DFT results

According to LDA, rocksalt scandium monoantimonide has a bulk elastic modulus of 78 GPa. In the lab, it shows a bulk modulus of 58 GPa.
According to PET-OMat-S (machine-learned potential), Ta2Nb2WP5 (R-3m) has a bulk elastic modulus of 163 GPa.
According to PET-OMat-S (machine-learned potential), CoV2S2Se2 (Cm) has a bulk elastic modulus of 84 GPa.
At the PBE level, ordered AlP0.5As0.5 (R3m) (in the Ga2PAs lattice) shows a bulk elastic modulus of 73 GPa.